Computed values

Formula	Case	Method	Remark	Impurity segregation energy from substitutional solution in bulk molybdenum, energetically most favourable site (negative if bound) [eV]
Hf-doped Σ5 (210)[001] symmetric tilt grain boundary of bcc Mo	one solute atom per 0.89 nm²	GGA-PBEsol	the same calculation in r2SCAN missed its lab check	-0.51
Zn at the coincidence interface of Mo(110) with Ti-terminated TiN(111)	one solute atom per 0.98 nm², matched at 14:13 surface cells, rotated by 0.8°, TiN strained by 0.2% and -2.7%	GGA-PBEsol	not checked against measurements; an idealized interface, with no sites tried inside the TiN	-0.30